compound & symmetry & system & theory & remark & ΔE$_{sub}$ [eV] \\
\hline
delafossite AgInO$_{2}$ & R-3m, rhombohedral & Al$_{Ag}$ defect, 1 of 16 replaced & GGA-PBEsol & doubtful & -1.83 \\